First-principles data

* ordered Cd0.5Hg0.5S in P3m1, trigonal, (0001) plane strained biaxially by +1.5%: DFT-PBEsol lowest optical phonon at the zone centre (negative if imaginary) 32.39 cm⁻¹
* RuMoS5 in I4mm, tetragonal: PET-OMat-S (machine-learned potential) lowest optical phonon at the zone centre (negative if imaginary) -137.9 cm⁻¹
* O3-NaScO2: DFT-PBE lowest optical phonon at the zone centre (negative if imaginary) 159.2 cm⁻¹
* Ru2Pd3Si10 in I4/mmm, tetragonal: PET-OMat-S (machine-learned potential) lowest optical phonon at the zone centre (negative if imaginary) 29.80 cm⁻¹
* Ga6N3AsP2 in P31m, trigonal: PET-OMat-S (machine-learned potential) lowest optical phonon at the zone centre (negative if imaginary) 80.79 cm⁻¹
* ordered YSc2.5Ga0.5N4 in P4/mmm, tetragonal, (001) plane strained biaxially by -1%: SevenNet-l3i5 (machine-learned potential) lowest optical phonon at the zone centre (negative if imaginary) -82.28 cm⁻¹
* IrNi3GeSi3 in Pm, monoclinic: SevenNet-0 (machine-learned potential) lowest optical phonon at the zone centre (negative if imaginary) 90.24 cm⁻¹
* TaWS4, sheet, +1.2% biaxial strain in its plane: DFT-PBE lowest optical phonon at the zone centre (negative if imaginary) 111.4 cm⁻¹